DFT results

At the DFT-r2SCAN level, an O atom (bonded to 3 In and 1 Zn at 1.90 to 2.37 Å) in amorphous In-Ga-Zn oxide (In:Ga:Zn = 10:1:1) (defect-free, quenched sample 6) (remark: such values missed their lab check; a learned potential made the glass) shows a NQCC C_Q for ¹⁷O of -2.13 MHz and an asymmetry η_Q of the quadrupole coupling tensor of 0.32.
According to DFT-r2SCAN, an O atom (bonded to 3 In and 1 Ga; 3.74 Å from the defect) at an O vacancy holding one H (charge -1; as H on metal; the missing O was bonded to 2 In and 1 Ga; nearest metals Ga at 1.5 Å, In at 2.0 Å, In at 2.6 Å, In at 3.2 Å and Ga at 3.2 Å) in amorphous indium gallium oxide with an atomic In:Ga ratio of 2:1 (remark: such values missed their lab check; a learned potential made the glass; it may ionize in a larger cell; metals trap two of the electrons, and in HSE06 such forms are almost never as stable as charge +1; the sign means little, as η is near 1) has a NQCC C_Q for ¹⁷O of 2.37 MHz and an asymmetry η_Q of the quadrupole coupling tensor of 0.92.
According to HSE06 on r2SCAN geometries, an O atom (bonded to 2 Ga and 1 Zn at 1.82 to 1.96 Å) (the lower in coupling of 2 such) in amorphous gallium zinc oxide with an atomic Ga:Zn ratio of 1:1 (defect-free, quenched sample 4) (remark: such values missed their lab check; a learned potential made the glass) has a NQCC C_Q for ¹⁷O of 5.88 MHz.
According to LAK on r2SCAN geometries, an O atom (bonded to 3 Ga; 3.52 Å from the defect) at interstitial H (charge +1; as a hydroxyl; nearest metals Ga at 2.4 Å, Ga at 2.5 Å, Ga at 2.8 Å, Ga at 3.0 Å and Ga at 3.1 Å) in Ga₂O₃ in the amorphous state (remark: such values missed their lab check; a learned potential made the glass; includes a lasting rearrangement of the glass) has a NQCC C_Q for ¹⁷O of 5.64 MHz.
At the LAK on r2SCAN geometries level, an O atom (bonded to 3 In and 1 Ga; 2.90 Å from the defect) (the higher in coupling of 2 such) at an O vacancy (charge 0; the missing O was bonded to 3 In and 1 Ga; nearest metals Ga at 1.6 Å, In at 2.0 Å, In at 2.3 Å, In at 2.7 Å and Ga at 3.4 Å) in amorphous indium gallium oxide with an atomic In:Ga ratio of 3:1 (remark: such values missed their lab check; a learned potential made the glass; it may ionize in a larger cell) shows a NQCC C_Q for ¹⁷O of 1.88 MHz.
According to DFT-r2SCAN, an O atom (bonded to 2 Ga and 1 Zn; 3.34 Å from the defect) at interstitial H (charge -1; as H on metal; nearest metals Ga at 1.6 Å, Zn at 2.0 Å, Ga at 3.1 Å, Zn at 3.1 Å and Zn at 3.2 Å) in amorphous Ga-Zn oxide (Ga:Zn = 5:1) (remark: such values missed their lab check; a learned potential made the glass; usually not the lowest form at this charge; includes a lasting rearrangement of the glass) has a NQCC C_Q for ¹⁷O of 4.89 MHz and an asymmetry η_Q of the quadrupole coupling tensor of 0.78.
At the HSE06 on r2SCAN geometries level, an O atom (bonded to 2 In, 1 Ga and 1 Zn; 3.59 Å from the defect) (the higher in coupling of 2 such) at an O vacancy holding two H (charge +2; as one H on metal and a hydroxyl; the missing O was bonded to 1 In and 2 Ga; nearest metals Ga at 1.9 Å, In at 2.1 Å, Ga at 2.5 Å, In at 3.1 Å and Ga at 3.5 Å) in amorphous indium gallium zinc oxide with an atomic ratio of In:Ga:Zn = 2:3:1 (remark: such values missed their lab check; a learned potential made the glass; the sign means little, as η is near 1) shows a NQCC C_Q for ¹⁷O of -2.81 MHz.
At the DFT-r2SCAN level, an O atom (bonded to 1 In, 1 Ga and 1 Zn; 2.97 Å from the defect) at an O vacancy (charge 0; the missing O was bonded to 2 In, 1 Ga and 1 Zn; nearest metals Zn at 1.5 Å, Ga at 1.7 Å, In at 2.2 Å, In at 2.7 Å and In at 3.2 Å) in amorphous In-Ga-Zn oxide (In:Ga:Zn = 3:2:1) (remark: such values missed their lab check; a learned potential made the glass) shows a NQCC C_Q for ¹⁷O of 3.61 MHz and an asymmetry η_Q of the quadrupole coupling tensor of 0.37.